rhombohedral CuAu2Ge4 (space group R-3m, No. 166) / PET-OMat-S (machine-learned potential) / enthalpy of formation 0.06 eV per atom